* Pd9InAl2 (P4/mmm): DFT-r2SCAN mean interband ε2 from 800 to 2500 nm 25
* La2BeSiN (P2_1/m): DFT-r2SCAN mean interband ε2 from 800 to 2500 nm 16
* Ta2VC2 (C2/m): DFT-r2SCAN mean interband ε2 from 800 to 2500 nm 35
* HfNiCu (Cmmm): DFT-r2SCAN mean interband ε2 from 800 to 2500 nm 14
* Ti3Pt4Zn2 (C2/m): DFT-r2SCAN mean interband ε2 from 800 to 2500 nm 40
* CaTi3Bi4 (Fmmm): DFT-r2SCAN mean interband ε2 from 800 to 2500 nm 27
* Hf3RhPd2Ga3 (P-6): DFT-r2SCAN mean interband ε2 from 800 to 2500 nm 20
* PtAu6Zn (I4/mmm): DFT-r2SCAN mean interband ε2 from 800 to 2500 nm 17
* LaRhGa (Pnma): DFT-r2SCAN mean interband ε2 from 800 to 2500 nm 31
* Pd4Cu3Ag (P4/mmm): DFT-r2SCAN mean interband ε2 from 800 to 2500 nm 25
* Ba2MgIn3 (Cm): DFT-r2SCAN mean interband ε2 from 800 to 2500 nm 22
* Ti5TaRu4 (P4/mmm): DFT-r2SCAN mean interband ε2 from 800 to 2500 nm 31
* Y2RuRhGe2 (Pmc21): DFT-r2SCAN mean interband ε2 from 800 to 2500 nm 29
* NbMoGaC (P6_3mc): DFT-r2SCAN mean interband ε2 from 800 to 2500 nm 33
* Cs4PtH6 (Im-3m): r2SCAN+rVV10 mean interband ε2 from 800 to 2500 nm 3.2
* Ca2CuSi3 (Fmmm): DFT-r2SCAN mean interband ε2 from 800 to 2500 nm 14
* SrGa2Al2 (I4/mmm): DFT-r2SCAN mean interband ε2 from 800 to 2500 nm 20
* Sr2MgCu3As4 (P-4m2): DFT-r2SCAN mean interband ε2 from 800 to 2500 nm 4.8
* BaPd3In (Imma): DFT-r2SCAN mean interband ε2 from 800 to 2500 nm 23
* NiAsTe (P21/c): DFT-r2SCAN mean interband ε2 from 800 to 2500 nm 26
* TaFeIr2 (P4/mmm): DFT-r2SCAN mean interband ε2 from 800 to 2500 nm 35
* CoZnGe (P4/nmm): DFT-r2SCAN mean interband ε2 from 800 to 2500 nm 20
* RhSn4 (Ccce): DFT-r2SCAN mean interband ε2 from 800 to 2500 nm 45
* La2Au15Sn2 (R-3m): DFT-r2SCAN mean interband ε2 from 800 to 2500 nm 45